First-principles data

formula; case; functional; remark; result
Ru_5 cluster on α-cristobalite SiO2(101) with 4.9 single silanols per nm²; lowest form found, unreacted with the surface; r²SCAN+rVV10; "this method missed its lab check; may include a change of the surface itself; rests on an intact structure that is metastable against reacting with the surface"; "energy gain per atom on clustering of isolated adatoms (positive if clustering is favorable) 2.58 eV; adatom detachment energy (one atom, final state an isolated adatom) 3.59 eV; E_f/atom, referenced to the bulk metal 3.33 eV; per-atom atomisation energy of the adsorbed cluster into gas-phase atoms, leaving the clean slab 3.34 eV; fragmentation energy into adsorbed clusters of 3 and 2 atoms 4.41 eV"
W2/Ag(111); lowest form found, unreacted with the surface; RPBE; the same calculation in r2SCAN+rVV10 missed its lab check; "energy gain per atom on clustering of isolated adatoms (positive if clustering is favorable) 1.75 eV; adatom detachment energy (one atom, final state an isolated adatom) 3.50 eV; E_f/atom, referenced to the bulk metal 4.05 eV; per-atom atomisation energy of the adsorbed cluster into gas-phase atoms, leaving the clean slab 3.60 eV"
Sn2/Ru(0001); lowest form found, unreacted with the surface; r²SCAN+rVV10; this method missed its lab check; "energy gain per atom on clustering of isolated adatoms (positive if clustering is favorable) 0.08 eV; adatom detachment energy (one atom, final state an isolated adatom) 0.15 eV; per-atom atomisation energy of the adsorbed cluster into gas-phase atoms, leaving the clean slab 4.78 eV"
Ir3/Rh(111); lowest form found, unreacted with the surface; RPBE; the same calculation in r2SCAN+rVV10 missed its lab check; "energy gain per atom on clustering of isolated adatoms (positive if clustering is favorable) 0.72 eV; adatom detachment energy (one atom, final state an isolated adatom) 1.30 eV; E_f/atom, referenced to the bulk metal 1.37 eV; per-atom atomisation energy of the adsorbed cluster into gas-phase atoms, leaving the clean slab 5.16 eV"